Simulation summary

(110)-oriented monoclinic Mo₂TaSi₆ surface (space group C2/m, #12), 8.5 Å thick film by BEEF-vdW (remark: doubtful: it includes the strain energy of another functional's geometry) → surface formation energy 2.34 J/m²
(110)-oriented tetragonal NiPt₃Fe₄ surface (space group P4/mmm, #123), 5.6 Å thick film by EAM (force field) → surface formation energy 2.46 J/m²
Y3Te2Se (space group I4/mmm), (110) surface, 8.9 Å film by DFT (LDA) (remark: doubtful: it includes the strain energy of another functional's geometry) → surface formation energy 0.60 J/m²
(100)-oriented tetragonal ordered InAs₀.₂Sb₀.₈ surface (space group I4̄, #82), 10.2 Å thick film by GAM (remark: doubtful: it includes the strain energy of another functional's geometry) → surface formation energy 0.43 J/m²
RaGaAs (space group P3m1), (11-20) surface, 13.1 Å film by HISS (remark: doubtful: it includes the strain energy of another functional's geometry) → surface formation energy 0.38 J/m²
(112̄0)-oriented hexagonal ordered Hf₀.₅Zr₀.₅B₂ surface (space group P6/mmm, #191), 4.7 Å thick film by DFT-PBEsol → surface formation energy 3.75 J/m²
(110)-oriented monoclinic PtV₃N surface (space group C2/m, #12), 10.6 Å thick film by DFT-r2SCAN → surface formation energy 2.73 J/m²
Ag2Cr2TiSe6 (space group P-31m), (10-10) surface, 16.3 Å film by PET-OMat-S (machine-learned potential) → surface formation energy 0.43 J/m²
(101̄0)-oriented hexagonal TlMg₂ surface (space group P6̄2m, #189), 14.1 Å thick film by HSEsol (remark: doubtful: it includes the strain energy of another functional's geometry) → surface formation energy 0.71 J/m²
(101̄0)-oriented hexagonal palladium monotelluride surface, 14.4 Å thick film by DFT (LDA) (remark: doubtful: it includes the strain energy of another functional's geometry) → surface formation energy 0.69 J/m²
(101)-oriented tetragonal silver mercury iodide surface (space group I4̄2m, #121), 17.0 Å thick film by HSE12s (remark: doubtful: it includes the strain energy of another functional's geometry) → surface formation energy 0.07 J/m²
(112̄0)-oriented hexagonal AgCo₃ surface (space group P6̄m2, #187), 5.2 Å thick film by DFT-HSE06 (remark: doubtful: it includes the strain energy of another functional's geometry) → surface formation energy 1.16 J/m²
(112̄0)-oriented rhombohedral NbSrO₃ surface (space group R3̄c, #167), 5.7 Å thick film by DFT-r2SCAN → surface formation energy 1.37 J/m²
Y2RhAl4Ge2 (space group I4/mmm), (001) surface, 9.8 Å film by HISS (remark: doubtful: it includes the strain energy of another functional's geometry) → surface formation energy 1.05 J/m²
(101)-oriented tetragonal Au₃TiMg₂ surface (space group P4/mmm, #123), 6.0 Å thick film by DFT-HSE06 (remark: doubtful: it includes the strain energy of another functional's geometry) → surface formation energy 1.23 J/m²
(112̄0)-oriented corundum-type vanadium(III) oxide surface (space group R3̄c, #167), 9.5 Å thick film by HISS (remark: doubtful: it includes the strain energy of another functional's geometry) → surface formation energy 1.79 J/m²
(001)-oriented orthorhombic TaTi₂Ge₆ surface (space group C222, #21), 20.2 Å thick film by r2SCAN+SOC (remark: doubtful: it includes the strain energy of another functional's geometry) → surface formation energy 1.65 J/m²
(112̄0)-oriented hexagonal Ti₄C₂SbP surface (space group P6̄m2, #187), 4.8 Å thick film by DFT-PBEsol → surface formation energy 2.29 J/m²
(112̄0)-oriented hexagonal SnZr₂ surface (space group P6₃/mmc, #194), 10.0 Å thick film by MS-B86bl (remark: doubtful: it includes the strain energy of another functional's geometry) → surface formation energy 1.39 J/m²
(100)-oriented tetragonal Bi₂Y₂Ba₂S surface (space group I4/mmm, #139), 7.7 Å thick film by DFT-HSE06 (remark: doubtful: it includes the strain energy of another functional's geometry) → surface formation energy 0.56 J/m²
Ag2CrO2 (space group P-3m1), (10-10) surface, 10.1 Å film by PBEsol+U (remark: doubtful: it includes the strain energy of another functional's geometry) → surface formation energy 1.14 J/m²
LaAuGaAl2 (space group Imm2), (100) surface, 8.6 Å film by PET-OMat-S (machine-learned potential) → surface formation energy 1.02 J/m²
(110)-oriented chalcopyrite CuBSe₂ surface, 7.4 Å thick film by DFT-HSE06 → surface formation energy 0.25 J/m²
(100)-oriented monoclinic Pd₄PtTa₂ surface (space group C2/m, #12), 8.9 Å thick film by r2SCAN+rVV10+SOC (remark: doubtful: it includes the strain energy of another functional's geometry) → surface formation energy 2.60 J/m²